compound & symmetry & case & functional & local magnetic moment on Y [μ_B] & Ω$_{rel}$ [Å³] & d$_{min}$(Y-V) [Å] & d$_{min}$(Y-Al) [Å] \\
\hline
AlV$_{2}$C & P6$_{3}$/mmc, no. 194 & Y substituting for Al & r2SCAN & 0 & 12.5 & 2.81 & 2.95 \\